| Formula | Space group | System | Functional | Remark | Result |
|---|---|---|---|---|---|
| V2MnPd8 | - | (100) film, about 13 Å thick (on the ordered crystal's own axes) | hybrid DFT (HSE06) | - | net magnetic moment μ 0.8 μ_B/atom |
| delta′-NbN | P6$_{3}$/mmc, #194 | indium-for-niobium substitution ($\mathrm{In_{Nb}}$), 1 in every 18 substituted | rev-vdW-DF2 | doubtful: it includes the strain energy of another functional's geometry | substitution energy 5.1 eV |
| orthorhombic Hf5 Ru6 Zr1 | Cmmm, #65 | - | PET-OMat-S (machine-learned potential) | - | heat of formation -0.8 eV/atom |
| CrSi2 | Fddd | (010) surface, 9.5 Å film | DFT (LDA) | - | net magnetic moment μ 0.2 μ_B/atom |
| cubic Fe1 Ni1 O6 Sr2 | Fm$\bar{3}$m, #225 | neutral antisite iron on the nickel sublattice ($\mathrm{Fe_{Ni}}$), 40 atoms per supercell | DFT (r2SCAN) | - | average outward relaxation of the first-neighbor shell around the defect -0.043 Å; maximum displacement of a host atom from its unrelaxed position 0.043 Å |
| tetragonal Co1 Fe2 Ni9 | P4/mmm, #123 | - | r2SCAN+rVV10 | - | average DOS within approximately ±0.4 eV of the Fermi level 0.768 states/eV per atom; spin polarization near E$_{F}$ -65.28 %; largest local magnetic moment (spin contribution) 3.182 μ_B |
| cubic Al3 Ba1 Mn1 | Pm$\bar{3}$m, #221 | - | DFT (r2SCAN) | - | mean atomic volume 22 Å³/atom |
| NbTeBr3 | P2/c | neutral Br vacancy (site 1 of 3), 40-atom cell | DFT (r2SCAN) | - | M$_{tot}$ per cell 1 μ_B; largest local magnetic moment (spin contribution) 0.637 μ_B |
| rhombohedral Li1 Se2 V1 | R3m, #160 | - | DFT (r2SCAN) | - | reciprocal of the direction-averaged inverse hole effective mass 1.259 m₀ |
| monoclinic Bi3 In1 Se6(0 1 0) surface | P2$_{1}$/m, #11 | film 6.2 angstroms in thickness | DFT-PBEsol | - | ionization potential (IP) 5.5 eV |
| tetragonal Pd12 Ti3 Y1 | P4/mmm, #123 | neutral palladium vacancy ($\mathrm{V_{Pd}}$) (site 5 of 5), 32-site supercell, all Δμ = 0 relative to the elemental phases | TM | doubtful: it includes the strain energy of another functional's geometry | formation enthalpy 2.6 eV |
| beta-Co | - | scandium on a lattice site ($\mathrm{Sc_{Co}}$), 1 in every 27 substituted | PBEsol+DMFT | - | largest lasting magnetic moment of any d shell in the paramagnetic regime 0.697 μ_B; maximum instantaneous local moment of a d shell 1.608 μ_B |
| rhombohedral Ac1 H6 Rh1 | R$\bar{3}$m, #166 | - | DFT (r2SCAN) | - | calculated maximum bandgap in the neighbourhood of the Fermi energy 2.692 eV; calculated gap between the highest occupied and lowest unoccupied levels 2.692 eV |
| orthorhombic N1 Ti1 Zr2(1 0 0) surface | Immm, #71 | film 9.9 angstroms in thickness | BEEF-vdW | - | E$_{vac}$ − E$_{F}$ 3.1 eV |
| Au4Cu2Zn3 | C2/m | (001) surface, 17.7 Å film | BEEF-vdW | doubtful: it includes the strain energy of another functional's geometry | γ$_{surf}$ 0.7 J/m2 |
| hexagonal La1 Ni1 P2 Sc1 | P6$_{3}$mc, #186 | - | DFT-PBEsol | - | elastic tensor component C$_{33}$ 190.1 GPa; elastic tensor component C$_{44}$ 83.45 GPa; polycrystalline Poisson's ratio ν (Hill average) 0.245; polycrystalline P-wave velocity 6.181 km s⁻¹; shear sound speed (polycrystalline) 3.593 km s⁻¹; Debye temperature derived from elastic moduli 449.5 K |